Simulation summary

Task: estimate the PBEsol+D3(BJ) result for MgS₂TeZn₂ (100) in No. 44 (10.0 Å film).
Answer: electron affinity χ 3.61 eV

Q: What does DFT (r2SCAN) give for Ba5Ca in Amm2?
A: The DOS within ~0.4 eV of EF is 1.631 states/eV per atom.

Task: estimate the optB86b-vdW result for At₂Cs₂ORb₂ in No. 139.
Answer: average electron effective mass 0.29 m0

Q: What does B1WC give for CLiNS in No. 62?
A: The theoretical largest eigenvalue gap in the neighborhood of the Fermi level is 4.721 eV and the theoretical highest occupied to lowest unoccupied eigenvalue gap is 4.721 eV.